Computed values

| crystal | case | functional | remark | infrared intensity (per cell, field normal to the surface) [km/mol] |
|---|---|---|---|---|
| (OH + H)/Si(100)-(2×1) with one pair on every dimer and all pairs oriented alike along the row | band of the antisymmetric Mo-O stretch of O bonded to Mo (one mode per cell) at the reacting site before the step O-H* + O-MoO2Cl* → (O)2MoO2* + HCl (earlier: MoO2Cl2 binds at O-H and loses Cl as HCl), 1.2 nm² supercell | GGA-PBEsol | not checked against measurements; another conformer than in r2SCAN+rVV10 | 21 |
| α-cristobalite SiO2(101) with 4.9 single silanols per nm² | band of the N-C stretch of CH2 bonded to C and N (mixed with the C-C stretch of CH3 bonded to C; the lower in wavenumber of 2 such; one mode per cell) at the reacting site after the step O-H* + Hf(NEtMe)4 → O-Hf(NEtMe)3* + HNEtMe, 1.6 nm² cell | rev-vdW-DF2 | not checked against measurements; the product may have lower forms | 61 |
| β-Si<sub>3</sub>N<sub>4</sub>(0001) covered with NH<sub>2</sub> (6.0 nm⁻²) and NH (6.0 nm⁻²) | band of the symmetric N-H stretch of weakly hydrogen-bonded NH2 bonded to Hf and Si (the higher in wavenumber of 2 such; one mode per cell) at the reacting site after the step N-HfCl2(NH2)* + NH3 → N-HfCl(NH2)2* + HCl (earlier: HfCl4 binds at N-H and loses Cl as HCl, then NH3 replaces the grafted group's Cl with NH2, releasing HCl), 1.5 nm² supercell | r2SCAN+rVV10 | not checked against measurements; the product may have lower forms | 0.8 |